DFT results

GGA-PBEsol predicts that Pt7Ga (Fm-3m) (on the lattice of Rh7Ga) has a total EPC strength λ of 0.359 and a 300 K electron mean free path of 5.974 nm.
r²SCAN predicts that V1 W4 Zr1 (F-43m, #216) has a total EPC strength λ of 0.357 and a 300 K electron mean free path of 8.034 nm.
GGA-PBEsol predicts that Al7 Cu1 (P-1, #2) has a total EPC strength λ of 0.469 and a 300 K electron mean free path of 12.75 nm.
GGA-PBEsol predicts that Cu (Fm-3m) (+1.8% shear strain between [001] and [110]) has a total EPC strength λ of 0.120 and a 300 K electron mean free path of 40.87 nm. Measurements on unstrained Cu (Fm-3m) find an electron–phonon coupling constant of 0.13 (average over Fermi surface).
r²SCAN gives N1 S3 Sc4 (Cmmm, #65) a total EPC strength λ of 0.363 and a 300 K electron mean free path of 5.703 nm.
r²SCAN gives BaAgAl2Si (Imm2) a total EPC strength λ of 0.303 and a 300 K electron mean free path of 10.73 nm.
r²SCAN predicts that Nb1 Si2 Ta3 (Fmm2, #42) has a total EPC strength λ of 0.374 and a 300 K electron mean free path of 4.846 nm.
GGA-PBEsol gives AgAl (P2/m) a total EPC strength λ of 0.399 and a 300 K electron mean free path of 11.94 nm.
GGA-PBEsol gives C1 N1 V1 W1 (Amm2, #38) (at the lattice parameters of NbWCN) (remark: doubtful) a total EPC strength λ of 0.096 and a 300 K electron mean free path of 17.98 nm.
r²SCAN predicts that Ti3InB (Pm-3m) has a total EPC strength λ of 0.387 and a 300 K electron mean free path of 3.089 nm.
GGA-PBEsol predicts that osmium monoboride (Immm, #71) has a total EPC strength λ of 0.304 and a 300 K electron mean free path of 12.80 nm.
r²SCAN gives Si1 Ti2 (Immm, #71) (at the lattice parameters of Ti<sub>2</sub>Ga) a total EPC strength λ of 0.504 and a 300 K electron mean free path of 3.730 nm.